| compound | space group | theory | calculated E_gap [eV] |
|---|---|---|---|
| ordered Cs2.5Li0.5As | P63/mmc, no. 194 | r2SCAN+rVV10 | 0.36 |
| MgSn(CO3)2 | R-3, no. 148 | HSE | 4.92 |
| Y2IrPtGa4 | Amm2, no. 38 | r²SCAN | 0.00 |
| PdTe2Se | P-1, no. 2 | HSE | 0.00 |
| La2AgAlSe5 | Cmc21, no. 36 | r2SCAN+rVV10 | 1.44 |
| K7BiO2 | Cmmm, no. 65 | HSE | 0.27 |
| Li3AmS3 | R-3 | HSE | 1.67 |
| Ca3Ga2As4 | C2/c | HSE | 1.23 |